With r2SCAN, we obtain for the (11-20) surface plane of AlCu<sub>7</sub> (R-3m, rhombohedral) (d<sub>slab</sub> = 6.4 Å) an electron work function of 4.36 eV.
Calculations on the (10-10) surface plane of Cu<sub>3</sub>Pd (P6<sub>3</sub>/mmc, hexagonal) (d<sub>slab</sub> = 9.0 Å) with r2SCAN+D3(BJ) yield an electron work function of 4.86 eV.
Calculations on the (10-10) surface plane of MnAgSe<sub>2</sub> (P-3m1, trigonal) (d<sub>slab</sub> = 9.8 Å) with optB88-vdW yield an electron work function of 5.38 eV.
With r2SCAN, we obtain for the (100) surface plane of W<sub>2</sub>Nb (Cmmm, orthorhombic) (d<sub>slab</sub> = 9.6 Å) an electron work function of 4.21 eV.
With rev-vdW-DF2, we obtain for a 2D sheet of MoNbS<sub>4</sub> (Pmmn, orthorhombic) (thickness 1 layer) an electron work function of 6.23 eV.
Calculations on the (100) surface of Au5Ag2Cu (I4/mmm) (4.0 Å film) with HSE06 yield an electron work function of 4.91 eV.
With BEEF-vdW, we obtain for the (110) surface plane of Bi<sub>2</sub>Sn<sub>2</sub>Au<sub>3</sub> (C2/m, monoclinic) (d<sub>slab</sub> = 12.1 Å) an electron work function of 4.54 eV.
With HSE12s, we obtain for a (001) slab of Al<sub>4</sub>Ag<sub>2</sub>La<sub>3</sub> (with a thickness of about 8 Å, orientation given in the ordered crystal's own axes) an electron work function of 3.41 eV.
With SG4, we obtain for the (10-10) surface plane of RuB (P6<sub>3</sub>/mmc, hexagonal) (d<sub>slab</sub> = 4.9 Å) an electron work function of 5.15 eV.
With HSE06, we obtain for the (101) surface of Mo4Rh5Zn (P4/mmm) (8.1 Å film) an electron work function of 4.21 eV.
With PBEsol, we obtain for the (10-10) surface plane of InAu<sub>2</sub>Sr (P6<sub>3</sub>/mmc, hexagonal) (d<sub>slab</sub> = 4.1 Å) (remark: doubtful) an electron work function of 3.26 eV.
Calculations on the (001) surface plane of TiZrN (C2/m, monoclinic) (d<sub>slab</sub> = 9.9 Å) with PBEsol yield an electron work function of 3.67 eV.
With vdW-DF3-opt2, we obtain for the (10-10) surface of MoPd2Au2 (P-3m1) (4.8 Å film) an electron work function of 5.19 eV.
With GAM, we obtain for the (110) surface of Hf2AgCu (P4mm) (14.1 Å film) an electron work function of 4.15 eV.
Calculations on the (110) surface of TaVW4 (P4/mmm) (8.9 Å film) with r2SCAN+SOC yield an electron work function of 4.80 eV.
With PBEsol, we obtain for the (100) surface of Ta2SnSe4 (Imm2) (3.4 Å film) an electron work function of 4.54 eV.
With HSE06, we obtain for the (001) surface plane of Cu<sub>2</sub>Au<sub>3</sub> (C2/m, monoclinic) (d<sub>slab</sub> = 8.9 Å) (remark: doubtful: the k-mesh, or the interpolation on it, may be too coarse) an electron work function of 4.79 eV.
Calculations on a (001) slab of RhSb (thickness ~10 Å, Ge replacing the outermost Sb atoms) with HISS (remark: doubtful) yield an electron work function of 4.43 eV.
Calculations on the (010) surface plane of ZrHfGe<sub>2</sub> (Pmc2<sub>1</sub>, orthorhombic) (d<sub>slab</sub> = 10.7 Å) with rev-vdW-DF2 yield an electron work function of 3.98 eV.
With r2SCAN, we obtain for the (101) surface plane of Zn<sub>4</sub>Zr<sub>5</sub>Mg (P4/mmm, tetragonal) (d<sub>slab</sub> = 9.7 Å) an electron work function of 3.89 eV.
Calculations on the (100) surface plane of CaSrSi<sub>4</sub> (I-4m2, tetragonal) (d<sub>slab</sub> = 6.5 Å) with LDA yield an electron work function of 3.32 eV.
With r2SCAN, we obtain for the (110) surface plane of AlCuAg<sub>2</sub> (P4mm, tetragonal) (d<sub>slab</sub> = 8.5 Å) an electron work function of 4.42 eV.
Calculations on the (110) surface plane of RhLaGe (C2/m, monoclinic) (d<sub>slab</sub> = 8.2 Å) with LDA yield an electron work function of 4.20 eV.
Calculations on the (010) surface plane of SnGeTe<sub>3</sub> (Ima2, orthorhombic) (d<sub>slab</sub> = 18.9 Å) with LDA (remark: doubtful) yield an electron work function of 4.60 eV.
With HSE06, we obtain for the (101) surface of La2Sb (P4/nmm) (16.4 Å film) an electron work function of 2.46 eV.
With r2SCAN, we obtain for the (110) surface plane of InPdBa (C2/m, monoclinic) (d<sub>slab</sub> = 8.8 Å) an electron work function of 3.48 eV.
With LDA, we obtain for the (100) surface plane of SnRhIrLaP (P4/nmm, tetragonal) (d<sub>slab</sub> = 4.1 Å) an electron work function of 4.30 eV.
With HSE06, we obtain for the (001) surface plane of Al<sub>9</sub>NbTi<sub>2</sub> (Immm, orthorhombic) (d<sub>slab</sub> = 5.7 Å) an electron work function of 4.41 eV.
Calculations on the (10-11) surface plane of NbTa<sub>6</sub> (R-3, rhombohedral) (d<sub>slab</sub> = 8.2 Å) with r2SCAN+SOC yield an electron work function of 3.98 eV.
Calculations on the (10-10) surface plane of Al<sub>5</sub>NiSc<sub>3</sub> (P-62m, hexagonal) (d<sub>slab</sub> = 17.3 Å) with optB86b-vdW yield an electron work function of 3.93 eV.
Calculations on the (100) surface plane of NiMgSi (P4/nmm, tetragonal) (d<sub>slab</sub> = 5.8 Å) with WC yield an electron work function of 4.17 eV.
With PBEsol, we obtain for the (100) surface plane of SnCo<sub>2</sub>Zr<sub>2</sub> (Cmmm, orthorhombic) (d<sub>slab</sub> = 5.8 Å) an electron work function of 4.02 eV.